DFT results

[DD-r²SCAN] monoclinic hafnium(IV) oxide, carbon-titanium pair (C_{O}–Ti_{Hf}), most stable geometry for each charge state (remark: not checked against measurements): relaxation volume in charge state -2 with the Fermi level at the valence band maximum = 4.7 Å3, Ω_rel for q = -2 with E_F at the conduction-band minimum = 2.2 Å3, change in formation energy per unit tensile biaxial strain in the (001) plane for charge state -2 with the Fermi level at the valence band maximum = -30 meV/%, formation energy change per unit tensile strain under [100] uniaxial stress, q = -2, E_F at the valence band maximum = -104 meV/%